O vacancy with added F near the amorphous SiO$_{2}$/amorphous InGaZnO$_{4}$ interface (model 2) (3.2 Å into the amorphous InGaZnO4 from interface 1) was studied in hybrid DFT (HSE06) (remark: one site in one model; includes a wider rearrangement of the stack; not checked against measurements), where its E$_{b}$(F) at constant q = +1 (vs. free F atom, E$_{b}$ > 0 means bound) equals 6.71 eV and its F binding energy with E$_{F}$ at the conduction band edge of a-InGaZnO$_{4}$ (free-atom reference, positive = bound) equals 6.08 eV.
O-deficient site (V_O) with added F close to the a-Al$_{2}$O$_{3}$/a-InGaZnO$_{4}$ interface (0.2 Å into the amorphous InGaZnO4 from interface 1) was studied in HISS (remark: one site in one model; not checked against measurements), where its E$_{b}$(F) at constant q = +1 (vs. free F atom, E$_{b}$ > 0 means bound) equals 6.17 eV and its F binding energy with E$_{F}$ at the conduction band edge of a-InGaZnO$_{4}$ (free-atom reference, positive = bound) equals 5.31 eV.
Within HISS, O-deficient site (V_O) with added F close to the a-HfO$_{2}$/a-InGaZn$_{4}$O$_{7}$ interface (1.0 Å into the amorphous HfO2 from interface 1) (remark: one site in one model; not checked against measurements) is found to have an E$_{b}$(F) at constant q = +1 (vs. free F atom, E$_{b}$ > 0 means bound) of 7.24 eV.
a Si dangling bond (backed by three Si) with added F near the interface of SiO2 on Si(001) (0.8 Å into the Si from interface 2) was studied in DFT (r2SCAN) (remark: one site in one model; the site was built around H, so may be tight; a lower structure may be missing; not checked against measurements), where its E$_{b}$(F) at constant q = 0 (vs. free F atom, E$_{b}$ > 0 means bound) equals 5.68 eV, its fluorine binding energy referenced to the free atom for a Fermi level at the silicon valence band edge (positive when bound) equals 5.68 eV, its energy gained on binding a free fluorine atom when the Fermi level lies at silicon mid-gap equals 5.68 eV and its dissociation energy to release a free F atom with the Fermi level at the CBM of Si (positive if bound) equals 5.49 eV.